Calculated properties

We ran r²SCAN on the (Hᵢ + Ge_Si) complex in diamond cubic Si (space group Fd-3m, No. 227) (charge +1) (remark: such values missed their lab check; one k-point can split like atoms by about 0.3 eV; the frozen core may make Si's shifts 10 to 20% too large) and found that its Si 2p binding energy shift relative to defect-free bulk in the initial-state approximation (single atom 4.3 Å from the defect centre) is 0.31 eV.